First-principles data

With r2SCAN+rVV10, we obtain for initially bare β-Si3N4(10-10), after adsorbing 6.8 HCl per nm² (1.32 nm² cell) (remark: a rebuilt layer, which a real surface needn't reach; from a provisional projection) a mean H-N ICOHP (added H bonded to 1 N) of -8.85 eV and a mean H-N bond order ICOBI (added H bonded to 1 N) of 0.83.